According to rev-vdW-DF2, an ordered monolayer of the phosphonic acid C6H7O3P (R-PO(OH)2 → RPO3H* + ½ H2, R = phenyl) on bare Cu(110) (remark: not checked against measurements; a thicker slab binds a little more weakly; a small difference, which magnifies errors) has a reaction energy per additional molecule as coverage goes from 3.19 to 3.72 nm⁻² (negative if favourable) of -3.2 eV. At the r2SCAN+rVV10 on rev-vdW-DF2 geometries level, an ordered monolayer of the carboxylic acid C8H8O2 (R-COOH → RCOO* + H*, R = benzyl, H* on a surface anion) on clean AlN(10-10) (remark: not checked against measurements; a small difference, which magnifies errors) shows a reaction energy per additional molecule as coverage goes from 2.59 to 3.24 nm⁻² (negative if favourable) of -5.2 eV and a reaction energy per additional molecule as coverage goes from 3.24 to 4.32 nm⁻² (negative if favourable) of -2.6 eV.